Computed values

complex of one indium vacancy and one added hydrogen atom near the boundary between an amorphous Al₂O₃ film and bixbyite-phase In₂O₃(001), 3.7 Å into the bixbyite In2O3 from interface 1 by HSE (remark: one site in one model; this method missed its lab check) -> charge-transition level (+2/+1) above the valence band edge of bixbyite In₂O₃ 0.62 eV, charge-transition level (+1/-1) above the valence band edge of bixbyite In₂O₃ 1.50 eV, charge-transition level (+1/-2) above the valence band edge of bixbyite In₂O₃ 1.43 eV